Computed values

formula, space group, system, expt., theory, remark, result
C, Fd-3m, "O on C's site, net spin 0 μB at charge 0 and 1 μB at charge -1", "C60 (Fm-3m): defect level below the conduction band = 0.3 eV (film, for O, acceptor-like recombination centre)", HISS, the spin is unsure; may be a broken-symmetry spin state; this method missed its lab check, acceptor level (−1/0) above Ev 4.69 eV; acceptor level (−1/0) below Ec 1.33 eV
"(Al, Ta):Hf0.5Zr0.5O2, antipolar orthorhombic Pbca, Al/(all cations) = 6.25%, Ta/(all cations) = 6.25%", -, "on a (001) polar-phase template at +2% epitaxial strain, in its own energetically favored orientation, one Hf14Zr14Al2Ta2O64 quasirandom configuration", -, r2SCAN+rVV10, -, average AIM (Bader) charge of Al 2.59 e; average AIM (Bader) charge of Hf 2.73 e; average AIM (Bader) charge of Zr 2.69 e; average AIM (Bader) charge of Ta 3.04 e; average AIM (Bader) charge of O -1.36 e
rock-salt magnesium monoxide, -, "Li_Mg–Li_Mg center, charge 0, spin 1, about D2h symmetry, nucleus: O with 6 Mg at 2.10 to 2.17 Å, 2.77 Å from the atom with the most spin, mean of 2 alike", -, r2SCAN on HSE06 geometries, "HSE06, which gave the structure, may spread the hole too far", CQ(¹⁷O) -2.36 MHz; net spin within the atom's Voronoi cell 0.123 electrons
"Si–N bond scission in aqueous SiF3-NHCH3, a molecular model of SiCN, by H2O with the aid of H3PO4", -, "3 additional explicit H₂O, etchant at 1 mol L⁻¹, associative reaction path", -, ωB97M-V/C-PCM//B3LYP-D4, "this method missed its lab check; no saddle was found, so a constrained structure stands in for it; in ωB97M-V/SMD it lies below a neighboring minimum, so is no barrier from that side", G(TS1) − G(separated reactants) for Si–O formation at 25 °C 29.4 kJ mol⁻¹
W2N, I41/amd, Cd migration by the interstitial mechanism, -, DFT-r2SCAN, -, cadmium Bader net charge in the minimum-energy state -0.31 e; μ(Cd) in the lowest-energy state 0 μ_B; relaxation volume in the lowest-energy state 25.6 Å^3; nearest cadmium-tungsten separation in the lowest-energy state 2.42 Å; nearest cadmium-nitrogen separation in the lowest-energy state 2.71 Å
W(CO)6 on clean In0.5Ga0.5As(110), -, "coverage 0.69 × 10¹⁴ cm⁻², molecular state", -, r2SCAN+rVV10, this method missed its lab check; the alloy is an ordered stand-in, "E_slab+ads − E_slab − E_ads,free -0.59 eV"
anatase TiO2 (I41/amd) with W on 6.25% of the Ti sites (1.8×10²¹ cm⁻³), -, "periodic array of neutral dopants, at the undoped r2SCAN lattice, no spin-orbit coupling", -, LAK on r2SCAN geometries, the same calculation in HSE06 missed its lab check, rigid-band conductivity effective mass of the pure host at the same free-electron density 1.51 m₀; unscreened plasma energy of the undoped host in the rigid-band approximation at the same electron concentration 1.83 eV
interstitial O in non-crystalline Ga2O3, -, site-averaged, -, DD-PBE0 + transition-state theory with r2SCAN prefactors, a learned potential made the glass; not checked against measurements; it may sooner change its charge at most sites; a lower hop is often missed, "log10 ν for the lowest-barrier O–O bond handover to another pair of O, ν in s⁻¹, q = 0, at 100 °C -8.3; log10 ν for the lowest-barrier O–O bond handover to another pair of O, ν in s⁻¹, q = 0, at 250 °C -2.1; log10 ν for the lowest-barrier O–O bond handover to another pair of O, ν in s⁻¹, q = 0, at 400 °C 1.3"
HfB2, P6/mmm, Ta migration by the interstitial mechanism, -, DFT-r2SCAN, -, μ(Ta) in the lowest-energy state 0 μ_B; relaxation volume in the lowest-energy state 33.4 Å^3; nearest tantalum-boron separation in the lowest-energy state 2.00 Å; nearest tantalum-hafnium separation in the lowest-energy state 2.51 Å
ruthenium monoaluminide (RuAl), Pm-3m, "vacancy-mediated migration of silicon, from substitutional Si on the Ru sublattice plus an Ru vacancy, the most stable pair having Si on an Al site", -, PBEsol on r2SCAN geometries, not checked against measurements; the host rearranges differently round the pair and the lone vacancy, solute–vacancy binding energy (positive = attractive) 1.16 eV
ordered GeSe0.25S0.75, P-1, "F_S, chemically ordered alloy, 2i site, 3 Ge neighbors, mean bond length 2.44 Å", -, DFT-HSE06, -, nearest-neighbor F-Ge distance (charge state +1) 2.03 Å; fluorine displacement from the lattice site in the +1 charge state 0.58 Å; nearest-neighbor F-Ge distance (charge state -1) 1.84 Å; fluorine displacement from the lattice site in the -1 charge state 1.04 Å
Pt(CH2CHCH2)(a) → Pt(CH2CCH2)(a) + H(a) on the Pt(111) facet, -, -, -, harmonic transition-state theory on RPBE//rev-vdW-DF2, -, "log10 of the forward rate constant in s⁻¹ at 200 °C 0.4; log10 of the forward rate constant in s⁻¹ at 300 °C 2.6; log10 of the forward rate constant in s⁻¹ at 400 °C 4.1; log10(k_rev/s⁻¹) at 300 °C, per site at unit coverages 5.8"
amorphous InGaZnO4 with 6.9 OH per nm², -, "band of the bend of OH bonded to Ga and In (the 4th highest in wavenumber of 4 such; 2 modes per cell) at the reacting site after the step O-H* + WF6 → O-WF5* + HF, 1.2 nm² cell", -, DFT-PBEsol, "such values missed their lab check in r2SCAN+rVV10; one small patch, and a learned potential made the glass; the product may have lower forms", harmonic vibrational frequency (intensity-weighted average) 476 cm^-1
alpha-aluminium oxide, R-3c, "Zr_Al, spin magnetic moments of 1 and 2 μB in charge states 0 and -1, respectively", -, HISS, this method missed its lab check, acceptor level (−1/0) above Ev 8.08 eV; acceptor level (−1/0) below Ec 1.37 eV
Al(CH2CHCH2)I2 adsorbed on the Al-terminated Ni2Al3(10-11) surface, -, -, -, optB88-vdW//rev-vdW-DF2, the same calculation in rev-vdW-DF2 missed its lab check on binding energies, "ΔG of adsorption at 200 °C and a pressure of 10 Pa, harmonic adsorbate model -1.85 eV; ΔG of adsorption at 300 °C and a pressure of 10 Pa, harmonic adsorbate model -1.53 eV; ΔG of adsorption at 400 °C and a pressure of 10 Pa, harmonic adsorbate model -1.22 eV"
GaF3(01-12) (6-fold coordinated site), -, "reaction Ga(Me2amd)* + F* + H(Me2amd)(g) → Ga(Me2amd)2* + HF(g) (Me2amd = N,N'-dimethylacetamidinate) at a top Ga atom (originally bonded to 6 F), 2.01 nm^2 surface supercell", -, ωB97M-V//r2SCAN+rVV10, not checked against measurements; a state may be metastable, reaction energy for uptake of the ligand 0.30 eV
single antimony adatom at a close-packed step of Au(100), -, -, -, transition-state theory on r2SCAN+rVV10, this method missed its lab check on barriers, hop frequency per pathway on the terrace at 25 °C 0.00072 s⁻¹; hop frequency per pathway on the terrace at 100 °C 0.93 s⁻¹; hop frequency per pathway on the terrace at 250 °C 3300 s⁻¹; hop frequency per pathway on the terrace at 400 °C 300000 s⁻¹
vapor-phase oxidative addition (OA) step CoCl2 + Si2H6 → Co(SiH3)2Cl2, -, -, -, r2SCAN-D4//ωB97X-D3(BJ), "the same calculation in ωB97M-V missed its lab check on transition metals' reaction enthalpies; a species has a lower, rearranged form; the bond is only partly broken in the product; a species is a high-lying doublet, not what would really form", ΔH of reaction at 298 K -11.2 kJ mol⁻¹
4H-carborundum, -, "V_C–Sc_Si center, 4H polytype, charge -2, spin 1/2, on the hexagonal site of C and the quasi-cubic site of Si, about Cs symmetry, nucleus: C with 4 Si at 1.88 to 1.95 Å, 3.4 Å from the atom with the most spin, mean of 2 alike", -, r2SCAN on HSE06 geometries, in a test radical the isotropic part was over 25% off the all-electron value, "isotropic HFCC for ¹³C 64.3 MHz; dipolar part of the ¹³C hyperfine interaction, (A∥ − A_iso)/2 6.00 MHz"
O at the (114)[1-10] Σ9 STGB of bcc W, -, "interstitial solute, 1.17×10¹⁴ atoms/cm²", -, LAK + Landauer transport, the same calculation in r2SCAN missed its lab check on pure metals' clean boundaries; may not be converged, increase in resistance-area product over the clean boundary 0.060 fΩ m²; RA 1.60 fΩ m²; average reflection probability R 55.1 %; Landauer conductance divided by cross-sectional area 0.3442 ×10¹⁵ S/m²
solid Al2Co(acac)4(OiPr)4, -, "molecular crystal, space group C2/c, Z = 2 in the primitive cell", -, rev-vdW-DF2, this method missed its lab check on differences between like compounds; this functional's sublimation energies depend on the pseudopotentials, "ΔE_sub (static, no vibrations) 193.0 kJ mol⁻¹; ΔH_sub(298 K) estimated as ΔE_static − 2RT 188.0 kJ mol⁻¹; negative of the intermolecular contribution to the lattice energy (−U_inter) 201.3 kJ mol⁻¹; monomer relaxation energy E(optimized) − E(crystal geometry) -8.4 kJ mol⁻¹"
gaseous MoOClBr, -, name: bromochlorooxomolybdenum, -, G0W0@ωB97X-D3(BJ)//ωB97X-D3(BJ), not checked against measurements, "binding energy of occupied level 1, counted from the highest, with levels of like energy grouped 9.4 eV; binding energy of occupied level 2, counted from the highest, with levels of like energy grouped 10.0 eV; binding energy of occupied level 3, counted from the highest, with levels of like energy grouped 11.3 eV; binding energy of occupied level 4, counted from the highest, with levels of like energy grouped 11.9 eV; binding energy of occupied level 5, counted from the highest, with levels of like energy grouped 12.2 eV; binding energy of occupied level 6, counted from the highest, with levels of like energy grouped 12.3 eV"
the gas-phase oxidative addition MoI4 + CH3OH → MoH(CH3O)I4, -, -, -, PW6B95-D3(BJ)//ωB97X-D3(BJ), the same calculation in ωB97M-V missed its lab check on activation energies; spin-contaminated, ΔH‡(298 K) relative to separated reactants on the singlet surface 175.7 kJ mol⁻¹
amorphous In-Zn oxide (In:Zn = 1:2), -, "O atom (bonded to 4 Zn; 3.22 Å from the defect) at an O vacancy (charge +2; the missing O was bonded to 1 In and 3 Zn; nearest metals Zn at 2.5 Å, In at 2.8 Å, Zn at 2.9 Å, Zn at 3.0 Å and Zn at 3.1 Å)", -, HSE06 on r2SCAN geometries, such values missed their lab check; a learned potential made the glass, electric quadrupole coupling constant C_Q of the O-17 nucleus 2.08 MHz
MgAl2O4 spinel, Fd-3m, interstitial Pt, -, r2SCAN with HSE06 band edges, a lower state may be missing; the guest may have taken a host atom's site; a further charge may be stable, "maximum stable charge state, q_max 4 e; lowest stable charge state -2 e"
Cu3Pd, Pm-3m, "cleavage on the (100) plane, L12 structure, cut between atomic planes 1.84 Å apart, with Cu outermost on one side and Cu and Pd on the other", -, RPBE on rescaled r2SCAN geometries, not checked against measurements, work of cleavage into two relaxed (1×1) surfaces 2.53 J/m2; unrelaxed work of separation (both surfaces combined) 2.57 J/m2; σ_max of the rigid traction–separation curve (estimated at the r²SCAN peak position) 18.6 GPa
CdF2(111), -, "reaction Cd* + 2 F* + SiBr4(g) → Cd vacancy + CdFBr(g) + SiFBr3(g) at a top Cd atom (originally bonded to 7 F), 1.50 nm² cell", -, r2SCAN+rVV10, this method missed its lab check on which materials etch, overall reaction energy per atom removed 3.14 eV
"EtOH adsorbed on AlN(0001), with OH on three in four of the top Al atoms and H2O on the rest", -, "coverage 1.00 × 10¹⁴ cm⁻², molecular state", -, r2SCAN+rVV10, "the slab has an unscreened polarization field; the surface is metastable, as it has a lower form", minimum H···O distance of the O–H···O hydrogen bonds donated by the adsorbate 1.56 Å; largest O-H bond length change upon adsorption 0.048 Å
tetragonal strontium titanium oxide, -, "Au_Ti, charge 0, spin 1/2, about C1 symmetry, nucleus: O with 1 Ti at 1.97 Å, 1 Au at 1.99 Å and 3 Sr at 2.59 to 2.91 Å, 1.99 Å from the atom with the most spin", -, DFT-HSE06, this charge is never the stable one; some of the distortion may be the host's own, ¹⁷O HFC principal value Aii (lowest in magnitude) -8.30 MHz; principal component of A(¹⁷O) with the second-largest magnitude -8.32 MHz; ¹⁷O HFC principal value Aii (greatest in magnitude) -21.3 MHz; core-polarization contribution to the ¹⁷O isotropic hyperfine coupling constant 3.04 MHz
"silicon-rich a-SiN:H ([H] = 13 at.%, cell composition Si52N56H16)", -, "reaction Si-Si + H2 → Si-H + H-Si of one molecule with one Si-Si bond, one representative reaction site, Si(a)–Si(b) = 2.43 Å, attacked Si(a) bonded to 1 H, 2 N, 1 Si, leaving Si(b) bonded to 3 N, 1 Si, ∠Si(a)–Si(b)–X = 91°, 98°, 145°", -, PBE0-D3(BJ) on r2SCAN+rVV10 geometries, the glass is a bond-switching model, "calculated Γ-point band gap of the cell before the molecule is introduced 3.99 eV; calculated cell bandgap at the Γ point with the molecule adjacent, prior to reaction 3.98 eV; calculated Eg(Γ) at the transition state 3.79 eV; calculated cell bandgap at the Γ point after the reaction 4.21 eV"
an O vacancy with added 2 H near the interface of Al2O3 on As-terminated GaAs(001), -, "1.8 Å into the amorphous Al2O3 from interface 1, the upper As-terminated (001) face of GaAs against Al2O3", -, DFT-HSE06, one site in one model; shallow levels aren't counted, charge state stable throughout the band gap of GaAs 0.00 e
"thermal ALD of CuAl2 on Al-terminated θ-CuAl2(001) from Cu(acac)2, then Al(CH3CH(CH2)CH3)3", -, "doses: 10 Pa for 2 s then 100 Pa for 10 s, with 5 s purges, acac: acetylacetonate", -, a mean-field microkinetic model on rev-vdW-DF2 (worse than guessing on published processes), "this model missed its lab check; the precursor already loosens a ligand as it lands; the model has no sink for the precursor's carbon, so any that stays limits growth; saturation is unsure, as dense layers rebuild the surface; no growth of CuAl2, with solid C favoured; that may be false, as this functional puts deposition too far uphill; the co-reactant alone keeps depositing its own metal", net Al atom uptake per ALD cycle at 300 °C 0.00 atoms/nm²; net Cu atom uptake per ALD cycle at 300 °C 0.00 atoms/nm²